First-principles data

Cu(100) (clean surface), ordered monolayer of the alkyne C10H18 (R-C≡CH → RCC* + ½ H2, R = octyl)
functional: rev-vdW-DF2
remark: not checked against measurements; a small difference, which magnifies errors
ΔE per added molecule (3.94 → 4.51 molecules/nm², ΔE < 0 favorable): -1.2 eV
ΔE per added molecule (4.51 → 5.26 molecules/nm², ΔE < 0 favorable): -1.6 eV

bare (110) face of tungsten, inhibitor layer of 1-hexyne (bound by BuCCH → C6H9* + ½ H2), 1.48 nm² cell
functional: RPBE//r2SCAN+rVV10
remark: r2SCAN+rVV10 missed its lab check on layers' densities and losses
reaction energy per additional molecule on increasing the coverage from 0 to 0.7 nm⁻²: -2.53 eV
reaction energy per additional molecule on increasing the coverage from 0.7 to 1.3 nm⁻²: -2.59 eV
reaction energy per additional molecule on increasing the coverage from 1.3 to 2 nm⁻²: -2.69 eV
reaction energy per additional molecule on increasing the coverage from 2 to 2.7 nm⁻²: -3.07 eV
reaction energy per additional molecule on increasing the coverage from 2.7 to 3.4 nm⁻²: -2.05 eV
reaction energy per additional molecule on increasing the coverage from 3.4 to 4 nm⁻²: -1.58 eV

bare monoclinic HfO2(-111), ordered monolayer of the amine C10H6F17N (R-NH2 → RNH2*, R = 1H,1H,2H,2H-perfluorodecyl)
functional: BEEF-vdW on rev-vdW-DF2 geometries
remark: not checked against measurements; a small difference, which magnifies errors
ΔE per added molecule (2.29 → 3.44 molecules/nm², ΔE < 0 favorable): -1.2 eV

bare TiN(100), inhibitor layer of butylphosphonic acid (bound by BuPO3H2 → PC4H10O3* + ½ H2), 1.78 nm² cell
functional: rev-vdW-DF2//r2SCAN+rVV10
remark: r2SCAN+rVV10 missed its lab check on layers' densities and losses; its electronic state is in doubt
reaction energy per additional molecule on increasing the coverage from 3.9 to 4.5 nm⁻²: -3.22 eV
reaction energy per additional molecule on increasing the coverage from 4.5 to 5 nm⁻²: -2.96 eV
reaction energy per additional molecule on increasing the coverage from 5 to 5.6 nm⁻²: -3.01 eV
reaction energy per additional molecule on increasing the coverage from 5.6 to 6.2 nm⁻²: 7.27 eV

amorphous Al2O3 with 7.2×10¹⁴ OH/cm², inhibitor layer of 1,2,4-triazole (bound by triazole + OH* → C2H2N3* + H2O), 1.11 nm² cell
functional: ωB97M-V//r2SCAN+rVV10
remark: r2SCAN+rVV10 missed its lab check on layers' densities and losses; another form might fill its gaps; one patch of a glass that a learned potential made; sensitive to the site; some protons have moved; the slab has a lower form
reaction energy per additional molecule on increasing the coverage from 1.8 to 2.7 nm⁻²: -0.38 eV
reaction energy per additional molecule on increasing the coverage from 2.7 to 3.6 nm⁻²: 0.10 eV

bare Mo(110), ordered monolayer of the alkyne C20H38 (R-C≡CH → RCC* + ½ H2, R = octadecyl)
functional: rev-vdW-DF2
remark: not checked against measurements; a small difference, which magnifies errors
ΔE per added molecule (3.58 → 4.09 molecules/nm², ΔE < 0 favorable): -4.1 eV
ΔE per added molecule (4.09 → 4.77 molecules/nm², ΔE < 0 favorable): -4.9 eV

amorphous SiO2 with 4.1 F per nm², inhibitor layer of aniline (bound by aniline + F* → C6H6N* + HF), 1.45 nm² cell
functional: ωB97M-V//r2SCAN+rVV10
remark: r2SCAN+rVV10 missed its lab check on layers' densities and losses; one patch of a glass that a learned potential made; the full layer is unfavourable at 200 °C and 100 Pa; the slab has a lower form; this layer may not form
reaction energy per additional molecule on increasing the coverage from 2.8 to 3.4 nm⁻²: 0.36 eV
reaction energy per additional molecule on increasing the coverage from 3.4 to 4.1 nm⁻²: 0.91 eV

bare (0001) face of ruthenium, inhibitor layer of CF3C2H4SH (bound by CF3C2H4SH → C3H4SF3* + ½ H2), 1.57 nm² cell
functional: optB88-vdW//r2SCAN+rVV10
remark: r2SCAN+rVV10 missed its lab check on layers' densities and losses
reaction energy per additional molecule on increasing the coverage from 0 to 0.6 nm⁻²: -2.36 eV
reaction energy per additional molecule on increasing the coverage from 0.6 to 1.3 nm⁻²: -2.34 eV
reaction energy per additional molecule on increasing the coverage from 1.3 to 1.9 nm⁻²: -2.35 eV
reaction energy per additional molecule on increasing the coverage from 1.9 to 2.5 nm⁻²: -2.38 eV
reaction energy per additional molecule on increasing the coverage from 2.5 to 3.2 nm⁻²: -2.38 eV
reaction energy per additional molecule on increasing the coverage from 3.2 to 3.8 nm⁻²: -2.47 eV

amorphous TiO2 with 4.1 OH per nm², inhibitor layer of butanethiol (bound by BuSH + OH* → C4H9S* + H2O), 1.46 nm² cell
functional: ωB97M-V//r2SCAN+rVV10
remark: r2SCAN+rVV10 missed its lab check on layers' densities and losses; one patch of a glass that a learned potential made
reaction energy per additional molecule on increasing the coverage from 0 to 0.7 nm⁻²: -0.14 eV
reaction energy per additional molecule on increasing the coverage from 0.7 to 1.4 nm⁻²: 0.10 eV
reaction energy per additional molecule on increasing the coverage from 1.4 to 2 nm⁻²: 0.12 eV